First-principles data

rocksalt strontium selenide (space group Fm-3m) by DFT-PBE → Poisson's ratio from the Hill-averaged bulk and shear moduli 0.230, speed of sound (longitudinal, polycrystalline) 4.185 km s⁻¹, polycrystalline transverse sound velocity 2.477 km s⁻¹, ΘD (elastic) 259.3 K
BaS (barium sulfide) (space group Fm-3m), with the lattice vectors of PbS by DFT-PBEsol → Poisson's ratio from the Hill-averaged bulk and shear moduli 0.361
cubic strontium titanate (space group Pm-3m) by DFT-PBEsol → Poisson's ratio from the Hill-averaged bulk and shear moduli 0.238, speed of sound (longitudinal, polycrystalline) 8.141 km s⁻¹, polycrystalline transverse sound velocity 4.773 km s⁻¹, ΘD (elastic) 691.4 K; vs expt.: Poisson's ratio 0.24, longitudinal speed of sound 8.03 km/s (perovskite structure, polycrystal), transverse speed of sound 4.77 km/s (perovskite, isotropic aggregate), Debye temperature 433 K (oxygen-deficient, n-type)
PdSi (palladium monosilicide) (space group P2_13) by DFT-PBEsol → Poisson's ratio from the Hill-averaged bulk and shear moduli 0.421, speed of sound (longitudinal, polycrystalline) 5.151 km s⁻¹, polycrystalline transverse sound velocity 1.904 km s⁻¹, ΘD (elastic) 266.9 K